compound; space group; method; result
Zr₃PtAl₃; Cmcm; r2SCAN meta-GGA; "imaginary dielectric function ε_2 (interband only) at 0.5 eV 52; imaginary dielectric function ε_2 (interband only) at 0.75 eV 41; imaginary dielectric function ε_2 (interband only) at 1 eV 32; imaginary dielectric function ε_2 (interband only) at 1.25 eV 25; imaginary dielectric function ε_2 (interband only) at 1.5 eV 23; imaginary dielectric function ε_2 (interband only) at 2 eV 16"
La₄AsNSe₂; P2/m; r2SCAN+rVV10; "imaginary dielectric function ε_2 (interband only) at 0.5 eV 32; imaginary dielectric function ε_2 (interband only) at 0.75 eV 13; imaginary dielectric function ε_2 (interband only) at 1 eV 8.2; imaginary dielectric function ε_2 (interband only) at 1.25 eV 6.0; imaginary dielectric function ε_2 (interband only) at 1.5 eV 2.9; imaginary dielectric function ε_2 (interband only) at 2 eV 1.2"
YNpAs₂; P4/mmm; r2SCAN meta-GGA; "imaginary dielectric function ε_2 (interband only) at 3 eV 8.9; imaginary dielectric function ε_2 (interband only) at 5 eV 9.3"
YNiZn; Pmma; r2SCAN meta-GGA; "imaginary dielectric function ε_2 (interband only) at 0.5 eV 94; imaginary dielectric function ε_2 (interband only) at 0.75 eV 67; imaginary dielectric function ε_2 (interband only) at 1 eV 39; imaginary dielectric function ε_2 (interband only) at 1.25 eV 25; imaginary dielectric function ε_2 (interband only) at 1.5 eV 22; imaginary dielectric function ε_2 (interband only) at 2 eV 17"
RuIrGaGe; F-43m; r2SCAN meta-GGA; "imaginary dielectric function ε_2 (interband only) at 3 eV 16; imaginary dielectric function ε_2 (interband only) at 5 eV 8.7"
ScPd₉Ga₂; P4/mmm; r2SCAN meta-GGA; "imaginary dielectric function ε_2 (interband only) at 0.5 eV 56; imaginary dielectric function ε_2 (interband only) at 0.75 eV 46; imaginary dielectric function ε_2 (interband only) at 1 eV 40; imaginary dielectric function ε_2 (interband only) at 1.25 eV 31; imaginary dielectric function ε_2 (interband only) at 1.5 eV 25; imaginary dielectric function ε_2 (interband only) at 2 eV 26"
CaMgZnAl; F-43m; r2SCAN meta-GGA; "imaginary dielectric function ε_2 (interband only) at 0.5 eV 20; imaginary dielectric function ε_2 (interband only) at 0.75 eV 23; imaginary dielectric function ε_2 (interband only) at 1 eV 42; imaginary dielectric function ε_2 (interband only) at 1.25 eV 35; imaginary dielectric function ε_2 (interband only) at 1.5 eV 35; imaginary dielectric function ε_2 (interband only) at 2 eV 20"
TaCuZnGa; Pmmm; r2SCAN meta-GGA; "imaginary dielectric function ε_2 (interband only) at 3 eV 16; imaginary dielectric function ε_2 (interband only) at 5 eV 12"